Calculated properties

## Sc₂TmLi₃Se₆ (C2/m, no. 12)
DFT (r2SCAN) results
effective electron mass in the b direction: 0.50 m₀
effective electron mass at 6° to the a direction: 0.54 m₀
electron effective mass at 6° from the normal to the ab plane: 0.79 m₀